Calculated properties

r2SCAN meta-GGA predicts that ScErS₃ in #62 has a maximum Pockels coefficient r_max of 0.00 pm/V, a max. electro-optic FOM (n³r) of 0.00 pm/V and a maximum n³r/ε with ε along the applied field of 0.00 pm/V. r2SCAN and r2SCAN+rVV10 gives RbCu2TaSe4 in Ama2 a maximum Pockels coefficient r_max of 1.58 pm/V, a max. electro-optic FOM (n³r) of 19.8 pm/V and a maximum n³r/ε with ε along the applied field of 2.72 pm/V. r2SCAN and r2SCAN+rVV10 predicts that ZnK₂Br₄ in #4 has a maximum Pockels coefficient r_max of 3.08 pm/V, a max. electro-optic FOM (n³r) of 14.4 pm/V and a maximum n³r/ε with ε along the applied field of 1.70 pm/V. r2SCAN meta-GGA gives Y2AlF9 in P-3m1 a maximum Pockels coefficient r_max of 0.00 pm/V, a max. electro-optic FOM (n³r) of 0.00 pm/V and a maximum n³r/ε with ε along the applied field of 0.00 pm/V. r2SCAN and r2SCAN+rVV10 gives NbOBr₂ in #5 a maximum Pockels coefficient r_max of 40.0 pm/V, a max. electro-optic FOM (n³r) of 489 pm/V and a maximum n³r/ε with ε along the applied field of 27.8 pm/V. r2SCAN meta-GGA predicts that metanatrolite (Al₂Na₂Si₃O₁₀) in #5 has a maximum Pockels coefficient r_max of 0.61 pm/V, a max. electro-optic FOM (n³r) of 2.24 pm/V and a maximum n³r/ε with ε along the applied field of 0.25 pm/V. r2SCAN meta-GGA gives CsSiP₂O₇F in #4 a maximum Pockels coefficient r_max of 1.73 pm/V, a max. electro-optic FOM (n³r) of 6.15 pm/V and a maximum n³r/ε with ε along the applied field of 1.10 pm/V. r2SCAN meta-GGA gives RbGeB₃O₇ in #33 a maximum Pockels coefficient r_max of 1.49 pm/V, a max. electro-optic FOM (n³r) of 6.01 pm/V and a maximum n³r/ε with ε along the applied field of 1.14 pm/V.